DFT results

crystal & symmetry & case & theory & result \\
\hline
SiC & P6$_3$mc, No. 186 & Si primary knock-on atom (PKA), 4H polytype, PKA on one of the inequivalent sites, coordinated by 4 C, 192-atom supercell at 0 K, recoil direction about 3° from [0001] and 3° from the direction to a bonded neighbor, impact parameter 0.1 Å with the C atom 1.9 Å ahead & r2SCAN molecular dynamics & maximum kinetic energy of any atom other than the PKA at a recoil energy of 11.9 eV 5.3 eV; maximum kinetic energy of any atom other than the PKA at a recoil energy of 14.3 eV 6.8 eV; maximum kinetic energy of any atom other than the PKA at a recoil energy of 17.2 eV 8.6 eV; maximum kinetic energy of any atom other than the PKA at a recoil energy of 20.6 eV 10.7 eV; maximum kinetic energy of any atom other than the PKA at a recoil energy of 24.8 eV 13.6 eV; maximum kinetic energy of any atom other than the PKA at a recoil energy of 29.7 eV 17.0 eV \\
Si2N2O & - & recoiling N atom, sinoite structure, axes c < b < a, bonded to 3 Si, 200-atom cell at 0 K, kicked along [0.71 -0.33 1], 32° from pointing at a bonded neighbour, on a line that passes 0.9 Å from the Si atom 1.4 Å ahead & r2SCAN molecular dynamics & maximum kinetic energy of any atom other than the PKA at a recoil energy of 29.7 eV 5.4 eV \\